DFT results

YbPd$_3$B (ytterbium palladium boride) (No. 221) / r2SCAN meta-GGA / intensity reflection coefficient at 450 nm: 49 % / intensity reflection coefficient at 550 nm: 54 % / intensity reflection coefficient at 633 nm: 47 % / intensity reflection coefficient at 650 nm: 45 %
Mo$_9$NiSi$_6$ (molybdenum nickel silicide) (No. 121) / r2SCAN meta-GGA / intensity reflection coefficient at 450 nm: 52 % / intensity reflection coefficient at 550 nm: 58 % / intensity reflection coefficient at 633 nm: 60 % / intensity reflection coefficient at 650 nm: 61 %
La2IrPdSi4 (Amm2) / r2SCAN meta-GGA / intensity reflection coefficient at 450 nm: 43 % / intensity reflection coefficient at 550 nm: 47 % / intensity reflection coefficient at 633 nm: 50 % / intensity reflection coefficient at 650 nm: 50 %
Fe$_{15}$Co intermetallic (No. 221) / r2SCAN meta-GGA / intensity reflection coefficient at 450 nm: 50 % / intensity reflection coefficient at 550 nm: 51 % / intensity reflection coefficient at 633 nm: 53 % / intensity reflection coefficient at 650 nm: 53 %